Calculated properties

Pb4SnSSe4 in I4/m, (100) surface, 14.3 Å film by DFT-LDA -> computed lowest direct bandgap 0.278 eV
Hg2Zn3Se3Te2 in No. 160 by DFT (PBEsol) -> C44 17.23 GPa, VRH Poisson's ratio 0.337, longitudinal wave speed cL in a polycrystal 3.393 km s⁻¹, polycrystalline transverse sound velocity 1.683 km s⁻¹, Debye temperature from elastic constants 187.3 K
Pd5BiSe2, bismuth-site antimony in a sheet, 1 in every 4 substituted by r2SCAN meta-GGA -> a-axis length 4.164 angstrom, vertical distance between the top and bottom atoms 6.619 angstrom, average distance from the impurity site to the 12 nearest atoms 2.841 angstrom, relative variation of the area per atom -0.528 %
orthorhombic copper germanate in No. 51, copper-site platinum, 1 in every 6 substituted by r2SCAN+rVV10 (remark: not the ground state) -> a-axis length 8.148 angstrom, lattice parameter b 2.964 angstrom, lattice parameter c 4.966 angstrom, average distance from the impurity site to the 4 nearest atoms 2.021 angstrom, volume change per atom 2.804 %
LaRhBN in No. 129, (001) face, 7.5 Å thick by MS0 -> work function 1.74 eV
Ge10Si5C in No. 1, neutral silicon monovacancy (site 1 of 5), 32-atom cell, chemical potentials of the pure elements by PET-OMat-S (machine-learned potential) -> formation energy 2.34 eV
In2Te in No. 12, (001) face, 12.6 Å thick by DFT (PBEsol) (remark: doubtful) -> work function 4.29 eV
NiAlS2 in I-42d by PET-OMat-S (machine-learned potential) -> C44 23.85 GPa, VRH Poisson's ratio 0.400
K2Ag2TiSe4 in No. 21, potassium-site barium, 1 in every 8 substituted by DFT (PBEsol) (remark: doubtful: the moment doesn't fit the electron count, so bands are partly filled on this k-mesh) -> computed largest gap near EF 1.232 eV, computed occupied-unoccupied gap 0.000 eV
YScFe2CGe2 in Cm, neutral Y interstitial, 28-atom cell by HSE06 hybrid DFT -> near-Fermi-level density of states (DOS, window half-width ≈ 0.4 eV) 0.340 states/eV per atom
MgInSnBi in P4mm, (110) surface, 12.2 Å film by DFT-LDA -> near-Fermi-level density of states (DOS, window half-width ≈ 0.2 eV) 0.469 states/eV per atom
Ni6Ga8Al in No. 148 by TASK -> near-Fermi-level density of states (DOS, window half-width ≈ 0.4 eV) 0.250 states/eV per atom
BaAlSnH, (11-20)-oriented film, roughly 11 angstroms thick, using the ordered phase's crystallographic axes, outermost hydrogen atoms replaced by iodine by DFT-LDA -> CBM depth below vacuum 4.05 eV
SnCSi8 in Cm by PET-MAD-S 1.6 (machine-learned potential) -> volume 18.9 Å³ per atom
MgRuFeP2 in No. 119, neutral iron-on-magnesium antisite, 25-atom cell, chemical potentials of the pure elements by r2SCAN meta-GGA (remark: doubtful) -> formation energy 1.74 eV
cesium strontium bromide (CsSrBr3) in No. 161 by DFT (PBEsol) -> a-axis length 8.343 angstrom, lattice parameter c 19.95 angstrom, density 3.813 g cm⁻³, average distance from each atom to its closest neighbor 3.104 angstrom, shortest interatomic distance d_min 2.982 angstrom